cubic dimagnesium germanide(110) slab, 9.0 Å thick layer; r²SCAN; ionization energy 3.9 eV
Ba2GeO2S2(010) slab (space group P21/m), 6.1 Å thick layer; HSE; surface energy 0.3 J/m2
Y2Mn2ReNiSi4 (space group I-4); r²SCAN; volume 16 Å³/atom
GeAsSe, point defect Si_As in a sheet, 1/12 substitution; GGA-PBEsol; work function 4.9 eV
Mg2CaZnO4 (space group Pmm2); r²SCAN; volume 11 Å³/atom
CaFeOSe (space group P21); PBEsol+DMFT; largest lasting moment of a d shell in the paramagnet 3.793 μB; largest instantaneous moment of a d shell 3.822 μB
BaMgAu (space group P-6m2), neutral Au-on-Mg antisite, 24-atom cell; r²SCAN; density of states within about 0.4 eV of the Fermi level 0.692 states/eV per atom
Rh2ZnIn2(100) slab (space group P4/mbm), 9.8 Å thick layer; r2SCAN+SOC (remark: doubtful: it includes the strain energy of another functional's geometry); surface energy 1.8 J/m2
MnCo8(001) slab (space group I4/mmm), 5.2 Å thick layer; r²SCAN; density of states within about 0.2 eV of the Fermi level 0.680 states/eV per atom; spin polarisation near the Fermi level -55.81 %; largest spin moment on one atom 3.996 μB
NbPtAu (space group Cmcm); LDA (VWN); density of states within about 0.2 eV of the Fermi level 0.604 states/eV per atom
ordered Ga0.4Al0.6P(100) slab (space group C2), 17.3 Å thick layer; PBEsol+D3(BJ) (remark: doubtful: it includes the strain energy of another functional's geometry); surface energy 1.9 J/m2
RbCrF6 (space group R-3), (11-20) surface, 11.3 Å film; GGA-PBEsol; surface energy 0.1 J/m2
MgLa2CoC (space group P4/mmm), point defect Si_C, 1/6 substitution; HSE; density of states within about 0.4 eV of the Fermi level 0.530 states/eV per atom
BaMgS2, (001) film, about 9 Å thick (on the ordered crystal's own axes), with Ca for the outermost Ba; HISS; electron affinity 2.3 eV
LaPdAuGe2, (100)-oriented slab, thickness: approx. 9 Å, indexing: ordered cell; GGA-PBEsol; lattice constant a 4.394 Å; lattice constant b 10.16 Å; mean distance to the nearest neighbour 2.646 Å; height between the outermost atoms 6.840 Å
Mo3Zn2N (space group P4132), (001) surface, 6.7 Å film; r²SCAN; work function 4.3 eV
trivanadium tetrasulfide (V3S4) (space group C2/m), (110) face, 6.1 Å thick layer; r²SCAN (remark: not the ground state; doubtful); work function 5.1 eV
Ga6Se5S (space group P3m1), neutral point defect V_Se (site 2 of 5), 36-atom host supercell; r2SCAN+D3(BJ); calculated widest gap near the Fermi level 0.668 eV; calculated gap between filled and empty levels 0.668 eV
Sr2Rh5Sb4 (space group Fmmm), point defect Sn_Sb, 1/12 substitution; r²SCAN; density of states within about 0.4 eV of the Fermi level 0.512 states/eV per atom
Hf2ZrV2Se10 (space group C2/m), 2D slab, 1L; HSE06+D3(BJ) (remark: doubtful: this k-mesh is coarse for a metal); work function 6.2 eV
Pd3Sn2S2 (space group I213), neutral point defect V_Sn, 28-atom host supercell; HSE (remark: doubtful: the cells may differ in a second way, such as a distortion that only some of them made, so their differences needn't come from the stated change); density of states within about 0.4 eV of the Fermi level 0.266 states/eV per atom
Pd2CuIn(11-20) slab (space group P3m1), 5.8 Å thick layer; GGA-PBEsol; density of states within about 0.2 eV of the Fermi level 0.597 states/eV per atom
RhPd4 (space group R-3m), (10-11) surface, 4.7 Å film; GAM; work function 4.9 eV
CdHgSTe (space group P3m1); r²SCAN; lattice constant a 4.415 Å; lattice constant c 21.68 Å